compound & system & theory & remark & result \\
\hline
bare Ir(111) & C atom (bonded to H and 2 C, and to Ir of the surface) of intact adsorbed acetylacetone (enol), coverage 0.98 per nm² & r²SCAN ΔSCF on r²SCAN+rVV10 geometries & its lab check passed, but had no case like this & C 1s core-level binding energy relative to E_F (calibrated against one experimental peak) 284.18 eV \\
clean AlN(10-10) surface & C atom (in CH3; bonded to 3 H, and to Al of the surface) of reacted SiMe4 (split into C3H9Si (on Al and N) and CH3 (on Al)), surface coverage 1.08 nm⁻² & r²SCAN ΔSCF on r²SCAN+rVV10 geometries & its lab check passed, but had no case like this; other products may be lower & C 1s core-level binding energy (CLBE, from the surface's pre-adsorption vacuum level, aligned to one measured peak) 287.82 eV \\
H_fcc/Ru(0001) at θ_H = 1 & C atom (in CH4, which has no bond to the surface; bonded to 4 H) of reacted AlMe2(OiPr) (split into C4H10AlO (on Ru) and CH4 (with H from the slab, with no bond to the surface)), surface coverage 0.99 nm⁻² & PBEsol ΔSCF on r²SCAN+rVV10 geometries & its lab check passed, but had no case like this; other products may be lower; the hole is probably overscreened in this small cell & C 1s core-level binding energy relative to E_F (calibrated against one experimental peak) 284.50 eV \\
clean Cu(111) surface & C atom (bonded to 3 C, and to Cu of the surface) of intact adsorbed benzaldehyde, surface coverage 1.14 nm⁻² & r²SCAN ΔSCF on r²SCAN+rVV10 geometries & its lab check passed, but had no case like this & C 1s core-level binding energy relative to E_F (calibrated against one experimental peak) 284.58 eV \\
half-monolayer (2×1) phase of O in triply coordinated sites on Mo(110) & C atom (bonded to 2 N, and to Mo of the surface) of intact adsorbed 1,3-dimethylimidazol-2-ylidene, surface coverage 0.89 nm⁻² & r²SCAN ΔSCF on r²SCAN+rVV10 geometries & its lab check passed, but had no case like this & C 1s core-level binding energy relative to E_F (calibrated against one experimental peak) 285.60 eV \\
(101)-oriented α-cristobalite SiO2 with a single-silanol surface concentration of 4.9 × 10¹⁴ cm⁻² & C atom (in C3H7ClSi; bonded to 2 H, C and Si) of the adsorbed product of the step O-Si(nPr)Cl2* + H → O-Si(nPr)Cl* + HCl (earlier: Si(nPr)Cl3 binds at O-H and loses Cl as HCl), surface coverage 0.61 nm⁻² & r²SCAN ΔSCF on r²SCAN+rVV10 geometries & its lab check passed, but had no case like this; the product may have lower forms & C 1s core-level binding energy (CLBE, from the surface's pre-adsorption vacuum level, aligned to one measured peak) 289.94 eV \\
β-Si3N4 (0001) with surface densities of 6.0 nm⁻² for NH2 and 6.0 nm⁻² for NH & C atom (bonded to 3 H and C; one of 4 alike) of intact adsorbed Hf(OEt)4, surface coverage 0.67 nm⁻² & r²SCAN ΔSCF on r²SCAN+rVV10 geometries & its lab check passed, but had no case like this & C 1s core-level binding energy (CLBE, from the surface's pre-adsorption vacuum level, aligned to one measured peak) 289.19 eV \\
monoclinic HfO2(-111) hydroxylated to 2.3 bridged and 2.3 terminal OH groups/nm² & C atom (bonded to 3 H and S) of intact adsorbed MeSO3H, surface coverage 0.76 nm⁻² & PBEsol ΔSCF on r²SCAN+rVV10 geometries & its lab check passed, but had no case like this; at best metastable, as a reacted form is lower & C 1s core-level binding energy (CLBE, from the surface's pre-adsorption vacuum level, aligned to one measured peak) 292.12 eV \\